{"compound": "InGaZnO4 in a low-density amorphous state at 5.24 g/cm³", "system": "In atom (bonded to 6 O; 3.83 Å from the defect) (the lower in coupling of 2 such) at an O vacancy holding one H (charge +1; as H on metal; the missing O was bonded to 2 In and 1 Zn; nearest metals In at 2.0 Å, In at 2.1 Å, Zn at 2.2 Å, Zn at 3.1 Å and Ga at 3.2 Å)", "method": "r²SCAN", "remark": "such values missed their lab check, which had only other elements; a learned potential made the glass; the sign means little, as η is near 1", "QCC C_Q for In-115 [MHz]": -82, "η_Q": 0.95}
{"compound": "amorphous InGaO_x (In/Ga = 2/1)", "system": "In atom (bonded to 5 O; 3.85 Å from the defect) at interstitial H (charge +1; as a hydroxyl; nearest metals In at 2.4 Å, In at 2.6 Å, In at 2.7 Å, In at 2.7 Å and Ga at 2.9 Å)", "method": "LAK on r²SCAN geometries", "remark": "such values missed their lab check, which had only other elements; a learned potential made the glass", "QCC C_Q for In-115 [MHz]": -272}
{"compound": "amorphous 10:1:1 indium-gallium-zinc oxide", "system": "In atom (bonded to 6 O at 2.12 to 2.31 Å), defect-free, quenched sample 2", "method": "HSE06 on r²SCAN geometries", "remark": "such values missed their lab check, which had only other elements; a learned potential made the glass", "QCC C_Q for In-115 [MHz]": 174}
{"compound": "amorphous In-Ga-Zn oxide (In:Ga:Zn = 4:2:3)", "system": "In atom (bonded to 5 O; to 6 O without the defect; 2.47 Å from the defect) at an O vacancy holding one H (charge +1; as H on metal; the missing O was bonded to 1 In, 1 Ga and 2 Zn; nearest metals Ga at 1.7 Å, Zn at 2.1 Å, In at 2.5 Å, Zn at 2.8 Å and Zn at 3.5 Å)", "method": "LAK on r²SCAN geometries", "remark": "such values missed their lab check, which had only other elements; a learned potential made the glass; the sign means little, as η is near 1", "QCC C_Q for In-115 [MHz]": -276}